Calculated properties

[HSE06-D3(BJ) on r2SCAN+rVV10 geometries] isolated Cl2 molecule on a freestanding monolayer of hexagonal BN with a four-atom nanopore (one nitrogen atom and its three neighbors missing) whose 6 rim atoms are replaced by oxygen (remark: r2SCAN+rVV10 missed its lab check on the few such cases measured; partly strain, at r2SCAN+rVV10's lattice constant): energy relative to the free gas (at the transition state for passing through) = 1.67 eV, barrier to pass through the sheet from its physisorption well = 1.92 eV, barrier from its well within the opening to the highest point of its way through = 0.38 eV